| Formula | Case | Method | Remark | min. d(Ni–Ni), intracluster [Å] | Distance to the nearest surface F atom [Å] | Cluster net charge from Bader analysis [e] | Hirshfeld-partitioned net spin moment on the supported cluster [Bohr magnetons] | Adhesion energy of the cluster to the support, without cluster relaxation energy (positive = attractive) [eV] |
|---|---|---|---|---|---|---|---|---|
| Ni_2 on the α-cristobalite SiO2(101) surface, surface F concentration 4.9 nm⁻² | most stable flat-lying geometry | r2SCAN+rVV10 | the flat form isn't level | 2.21 | 1.98 | 0.50 | 2.0 | 1.10 |